Calculated properties

* MgAu2Zn5 in Immm: r²SCAN volume-normalized absorption cross section of a small nanosphere in water (400–700 nm) 11 μm²/μm³, volume-normalized absorption cross section of a small nanosphere in water (700–1350 nm) 2.5 μm²/μm³
* Hf2Zr2C3 in C2/m: r²SCAN volume-normalized absorption cross section of a small nanosphere in water (400–700 nm) 15 μm²/μm³, volume-normalized absorption cross section of a small nanosphere in water (700–1350 nm) 6.8 μm²/μm³
* Ca5Rh3 in P63/mcm: r²SCAN volume-normalized absorption cross section of a small nanosphere in water (400–700 nm) 22 μm²/μm³, volume-normalized absorption cross section of a small nanosphere in water (700–1350 nm) 6.6 μm²/μm³
* Sr3Au3Zn2 in Cmcm: r²SCAN volume-normalized absorption cross section of a small nanosphere in water (400–700 nm) 27 μm²/μm³, volume-normalized absorption cross section of a small nanosphere in water (700–1350 nm) 5.4 μm²/μm³
* Mg3TiNi2 in Fd-3m: r²SCAN volume-normalized absorption cross section of a small nanosphere in water (400–700 nm) 11 μm²/μm³, volume-normalized absorption cross section of a small nanosphere in water (700–1350 nm) 3.9 μm²/μm³
* Nb8Sn2Ge in C2/m: r²SCAN volume-normalized absorption cross section of a small nanosphere in water (400–700 nm) 10 μm²/μm³, volume-normalized absorption cross section of a small nanosphere in water (700–1350 nm) 3.8 μm²/μm³
* Zr5As2Te4 in R-3m: r2SCAN+rVV10 volume-normalized absorption cross section of a small nanosphere in water (400–700 nm) 18 μm²/μm³, volume-normalized absorption cross section of a small nanosphere in water (700–1350 nm) 5.1 μm²/μm³
* Sr3Ag2In4 in C2/m: r²SCAN volume-normalized absorption cross section of a small nanosphere in water (400–700 nm) 24 μm²/μm³, volume-normalized absorption cross section of a small nanosphere in water (700–1350 nm) 4.7 μm²/μm³
* Y4Ni2Zn3 in P2/m: r²SCAN volume-normalized absorption cross section of a small nanosphere in water (400–700 nm) 21 μm²/μm³, volume-normalized absorption cross section of a small nanosphere in water (700–1350 nm) 6.2 μm²/μm³
* La2Cu3Si in Fmmm: r²SCAN volume-normalized absorption cross section of a small nanosphere in water (400–700 nm) 24 μm²/μm³, volume-normalized absorption cross section of a small nanosphere in water (700–1350 nm) 5.6 μm²/μm³
* MnRh3In2 in P-3m1: r²SCAN volume-normalized absorption cross section of a small nanosphere in water (400–700 nm) 17 μm²/μm³, volume-normalized absorption cross section of a small nanosphere in water (700–1350 nm) 5.9 μm²/μm³
* Rb2SbBr6 in Fm-3m: r2SCAN+rVV10 volume-normalized absorption cross section of a small nanosphere in water (400–700 nm) 3.1 μm²/μm³, volume-normalized absorption cross section of a small nanosphere in water (700–1350 nm) 0.75 μm²/μm³
* Hg4TeSe2S in I-42m: r2SCAN+rVV10 volume-normalized absorption cross section of a small nanosphere in water (400–700 nm) 12 μm²/μm³, volume-normalized absorption cross section of a small nanosphere in water (700–1350 nm) 3.0 μm²/μm³
* YPdIn6 in P4/mmm: r²SCAN volume-normalized absorption cross section of a small nanosphere in water (400–700 nm) 10 μm²/μm³, volume-normalized absorption cross section of a small nanosphere in water (700–1350 nm) 3.9 μm²/μm³
* V3SiN in Cmcm: r²SCAN volume-normalized absorption cross section of a small nanosphere in water (400–700 nm) 16 μm²/μm³, volume-normalized absorption cross section of a small nanosphere in water (700–1350 nm) 4.1 μm²/μm³
* La3Ni2Cu2Ge2Si2 in Immm: r²SCAN volume-normalized absorption cross section of a small nanosphere in water (400–700 nm) 18 μm²/μm³, volume-normalized absorption cross section of a small nanosphere in water (700–1350 nm) 7.2 μm²/μm³